Simulation summary

A defect pair of Ba incorporated on the Hf sublattice and a H interstitial in monoclinic HfO2 [#14] (total spin moment of 1 μB in the 0 charge state and 0 μB in the -1 charge state, with a metastable structure in the -1 charge state) was studied in DFT (r2SCAN) (remark: one charge is never the lowest (negative U); from an extrapolated curve; such barriers missed their lab check, and real ones can be far lower), where its Marcus activation energy for electron capture by the defect in charge state 0 equals 1.53 eV.